Within rev-vdW-DF2, Ti(CH3CH(CH3)O)3(CH3C(CH3)O) adsorbed on N/Ti-terminated TiN(100) is found to have a shortest adsorbate-to-substrate Ti–N bond distance of 2.02 Å, a minimum Ti-Ti bond length between adsorbate and surface of 2.96 Å, a shortest adsorbate-to-substrate O–Ti bond distance of 2.03 Å, a shortest adsorbate-to-substrate C–Ti bond distance of 2.53 Å, a d_max(C-C) within the adsorbate of 1.53 Å and a length of the longest Ti-O bond within the adsorbed species of 2.04 Å.